DFT results

r2SCAN+U shifted to the HSE06 gap gives YBi3Cr4O12 in Pm a direct-transition absorption onset at α = 1 × 10⁴ cm⁻¹ of 4.04 eV, a calculated energy difference ΔE (absorption onset minus band gap) of 0.30 eV, a direct-transition absorption onset at α = 10 × 10⁴ cm⁻¹ of 4.21 eV, an α_direct at λ = 589 nm of 0.00 per μm and an ideal solar cell efficiency for a 0.5 μm thick absorber with direct absorption only of 0.0 %. r2SCAN+rVV10 shifted to the HSE06 gap predicts that TlAcI4 in C2/m has a direct-transition absorption onset at α = 1 × 10⁴ cm⁻¹ of 4.05 eV, a calculated energy difference ΔE (absorption onset minus band gap) of 0.98 eV, a direct-transition absorption onset at α = 10 × 10⁴ cm⁻¹ of 4.35 eV, an α_direct at λ = 589 nm of 0.00 per μm and an ideal solar cell efficiency for a 0.5 μm thick absorber with direct absorption only of 1.0 %. r2SCAN shifted to the HSE06 gap predicts that NpAcErO6 in P-31c, trigonal (remark: 4f levels left out) has a direct-transition absorption onset at α = 1 × 10⁴ cm⁻¹ of 3.98 eV, a calculated energy difference ΔE (absorption onset minus band gap) of 0.04 eV, a direct-transition absorption onset at α = 10 × 10⁴ cm⁻¹ of 4.92 eV, an α_direct at λ = 589 nm of 0.00 per μm and an ideal solar cell efficiency for a 0.5 μm thick absorber with direct absorption only of 0.0 %. r2SCAN shifted to the HSE06 gap gives BaRb2P2O7 in R32, rhombohedral a direct-transition absorption onset at α = 1 × 10⁴ cm⁻¹ of 7.41 eV, a calculated energy difference ΔE (absorption onset minus band gap) of 1.46 eV, a direct-transition absorption onset at α = 10 × 10⁴ cm⁻¹ of 7.88 eV, an α_direct at λ = 589 nm of 0.00 per μm and an ideal solar cell efficiency for a 0.5 μm thick absorber with direct absorption only of 0.0 %. r2SCAN shifted to the HSE06 gap gives Mg2CaSr3Ba2Si4O16 in P3m1, trigonal a direct-transition absorption onset at α = 1 × 10⁴ cm⁻¹ of 6.91 eV, a calculated energy difference ΔE (absorption onset minus band gap) of 0.27 eV, a direct-transition absorption onset at α = 10 × 10⁴ cm⁻¹ of 7.44 eV, an α_direct at λ = 589 nm of 0.00 per μm and an ideal solar cell efficiency for a 0.5 μm thick absorber with direct absorption only of 0.0 %. r2SCAN shifted to the HSE06 gap gives Gd3NCl6 in P-1, triclinic a direct-transition absorption onset at α = 1 × 10⁴ cm⁻¹ of 5.03 eV, a calculated energy difference ΔE (absorption onset minus band gap) of 0.10 eV, a direct-transition absorption onset at α = 10 × 10⁴ cm⁻¹ of 5.18 eV, an α_direct at λ = 589 nm of 0.00 per μm and an ideal solar cell efficiency for a 0.5 μm thick absorber with direct absorption only of 0.0 %. r2SCAN shifted to the HSE06 gap + spin-orbit coupling predicts that PbCsSbBr6 in P312, trigonal has a direct-transition absorption onset at α = 1 × 10⁴ cm⁻¹ of 3.20 eV, a calculated energy difference ΔE (absorption onset minus band gap) of 0.05 eV, a direct-transition absorption onset at α = 10 × 10⁴ cm⁻¹ of 3.41 eV, an α_direct at λ = 589 nm of 0.00 per μm and an ideal solar cell efficiency for a 0.5 μm thick absorber with direct absorption only of 2.8 %. r2SCAN shifted to the HSE06 gap predicts that BeCa2Si2O7 in P-42_1m, tetragonal has a direct-transition absorption onset at α = 1 × 10⁴ cm⁻¹ of 7.42 eV, a calculated energy difference ΔE (absorption onset minus band gap) of 0.53 eV, a direct-transition absorption onset at α = 10 × 10⁴ cm⁻¹ of 8.12 eV, an α_direct at λ = 589 nm of 0.00 per μm and an ideal solar cell efficiency for a 0.5 μm thick absorber with direct absorption only of 0.0 %.